DFT results

Crystal & Case & Method & Remark & Log10 of the net rate per site in s⁻¹, ignoring competing reactions (250 °C) & Log10 of the net rate per site in s⁻¹, ignoring competing reactions (400 °C) & Log10 of the net rate per site in s⁻¹, ignoring competing reactions (550 °C) \\
\hline
amorphous SiO2 with 4.1 OH per nm² & reaction O-H* + MoF6 → O-MoF5* + HF at a full inhibitor layer of acetic acid (bound by AcOH + OH* → C2H3O2* + H2O; 3.4 per nm²), 1.45 nm² cell, gas at 10 Pa & transition-state theory on HSE06-D3(BJ)//r²SCAN+rVV10 & not checked against measurements; one patch of a glass that a learned potential made; the slab has a lower form; with estimated vibrations & -19.7 & -15.6 & -13.0 \\